With r²SCAN+U+rVV10, we obtain for KMgTiBr6 (Cc) a conduction-band density-of-states effective mass of 7.4 m0, a 300 K effective density of conduction-band states NC of 5e+20 cm^-3, an energy of the next same-spin conduction band above the lowest conduction band of 0.00 eV, an exchange splitting between the conduction band minima of the two spin channels of 0.69 eV, an effective mass of a hole (m*h) of 10 m0 and a mdh* of 7.4 m0. With r²SCAN+rVV10, we obtain for Ba2ZnBi2 (Cmc21, No. 36) a conduction-band density-of-states effective mass of 0.087 m0, a 300 K effective density of conduction-band states NC of 6.4e+17 cm^-3, a gap to the next-higher conduction band of 0.79 eV, an effective mass of a hole (m*h) of 0.24 m0, a mdh* of 0.32 m0 and an effective density of states for holes at T = 300 K of 4.6e+18 cm^-3. Calculations on Cs2PaI6 (Fm-3m, No. 225) with r²SCAN+rVV10 yield a conduction-band density-of-states effective mass of 11 m0, a 300 K effective density of conduction-band states NC of 8.8e+20 cm^-3, an energy of the next same-spin conduction band above the lowest conduction band of 0.00 eV, a mdh* of 20 m0, an effective density of states for holes at T = 300 K of 2.2e+21 cm^-3 and a VB1–VB2 splitting in the spin channel of the VBM of 1.44 eV. With r²SCAN+rVV10, we obtain for Cs2Ce2US6 (C2/m, No. 12) a conduction-band density-of-states effective mass of 12 m0, a 300 K effective density of conduction-band states NC of 1e+21 cm^-3, an energy of the next same-spin conduction band above the lowest conduction band of 0.18 eV, an exchange splitting between the conduction band minima of the two spin channels of 0.77 eV, an effective mass of a hole (m*h) of 45 m0 and a mdh* of 12 m0. With r²SCAN+rVV10, we obtain for Sr5Sb2O2 (Ima2, No. 46) a conduction-band density-of-states effective mass of 0.81 m0, a 300 K effective density of conduction-band states NC of 1.8e+19 cm^-3, a gap to the next-higher conduction band of 0.00 eV, an effective mass of a hole (m*h) of 0.54 m0, a mdh* of 1.1 m0 and an effective density of states for holes at T = 300 K of 3.1e+19 cm^-3. Calculations on Li4Co5SnO12 (C2/m, No. 12) with r²SCAN+U yield a conduction-band density-of-states effective mass of 26 m0, a 300 K effective density of conduction-band states NC of 3.2e+21 cm^-3, an energy of the next same-spin conduction band above the lowest conduction band of 0.03 eV, an effective mass of a hole (m*h) of 8.8 m0, a mdh* of 12 m0 and an effective density of states for holes at T = 300 K of 1.1e+21 cm^-3. Calculations on SrZr(AsO4)2 (C2/m, No. 12) with r2SCAN yield a conduction-band density-of-states effective mass of 1.7 m0, a 300 K effective density of conduction-band states NC of 5.6e+19 cm^-3, a gap to the next-higher conduction band of 0.84 eV, an effective mass of a hole (m*h) of 4.9 m0, a mdh* of 8.5 m0 and an effective density of states for holes at T = 300 K of 6.2e+20 cm^-3. Calculations on K3CaHg2F9 (P-3m1, No. 164) with r2SCAN yield a conduction-band density-of-states effective mass of 0.58 m0, a 300 K effective density of conduction-band states NC of 1.1e+19 cm^-3, a gap to the next-higher conduction band of 2.26 eV, an effective mass of a hole (m*h) of 2.3 m0, a mdh* of 10 m0 and an effective density of states for holes at T = 300 K of 8.5e+20 cm^-3. With r2SCAN, we obtain for HoScS3 (Pnma, No. 62) a conduction-band density-of-states effective mass of 2.1 m0, a 300 K effective density of conduction-band states NC of 7.6e+19 cm^-3, a gap to the next-higher conduction band of 0.00 eV, an effective mass of a hole (m*h) of 0.64 m0, a mdh* of 0.87 m0 and an effective density of states for holes at T = 300 K of 2e+19 cm^-3. Calculations on tetragonal zircon bismuth vanadate with r2SCAN yield a conduction-band density-of-states effective mass of 6.4 m0, a 300 K effective density of conduction-band states NC of 4e+20 cm^-3, a gap to the next-higher conduction band of 0.34 eV, an effective mass of a hole (m*h) of 0.88 m0, a mdh* of 1.7 m0 and an effective density of states for holes at T = 300 K of 5.5e+19 cm^-3. With r2SCAN, we obtain for Li8NpO6 (R-3, No. 148) a conduction-band density-of-states effective mass of 20 m0, a 300 K effective density of conduction-band states NC of 2.3e+21 cm^-3, an energy of the next same-spin conduction band above the lowest conduction band of 0.14 eV, an exchange splitting between the conduction band minima of the two spin channels of 0.21 eV, an effective mass of a hole (m*h) of 38 m0 and a mdh* of 21 m0. With r²SCAN+rVV10, we obtain for K3SmDy2S6 (C2/m, No. 12) a conduction-band density-of-states effective mass of 1.4 m0, a 300 K effective density of conduction-band states NC of 4.1e+19 cm^-3, a gap to the next-higher conduction band of 0.47 eV, an effective mass of a hole (m*h) of 0.89 m0, a mdh* of 1.6 m0 and an effective density of states for holes at T = 300 K of 5.3e+19 cm^-3. With r2SCAN, we obtain for KPdPuS3 (Cmcm, No. 63) a conduction-band density-of-states effective mass of 8.7 m0, a 300 K effective density of conduction-band states NC of 6.5e+20 cm^-3, an energy of the next same-spin conduction band above the lowest conduction band of 0.00 eV, an effective mass of a hole (m*h) of 1.6 m0, a mdh* of 2.5 m0 and an effective density of states for holes at T = 300 K of 9.7e+19 cm^-3. Calculations on Sr2CdSnCl8 (P2/m) with r²SCAN+rVV10 yield a conduction-band density-of-states effective mass of 2.0 m0, a 300 K effective density of conduction-band states NC of 7.3e+19 cm^-3, a gap to the next-higher conduction band of 0.17 eV, an effective mass of a hole (m*h) of 1.5 m0, a mdh* of 1.8 m0 and an effective density of states for holes at T = 300 K of 5.9e+19 cm^-3. With r²SCAN+U, we obtain for ZnNiPdF6 (P-31c, No. 163) a conduction-band density-of-states effective mass of 4.9 m0, a 300 K effective density of conduction-band states NC of 2.7e+20 cm^-3, an energy of the next same-spin conduction band above the lowest conduction band of 0.00 eV, an exchange splitting between the conduction band minima of the two spin channels of 1.82 eV, an effective mass of a hole (m*h) of 3.0 m0 and a mdh* of 3.0 m0. With r²SCAN+rVV10, we obtain for B3N3H3F3 (R-3c, No. 167) a conduction-band density-of-states effective mass of 0.59 m0, a 300 K effective density of conduction-band states NC of 1.1e+19 cm^-3, a gap to the next-higher conduction band of 0.97 eV, an effective mass of a hole (m*h) of 3.7 m0, a mdh* of 15 m0 and an effective density of states for holes at T = 300 K of 1.5e+21 cm^-3.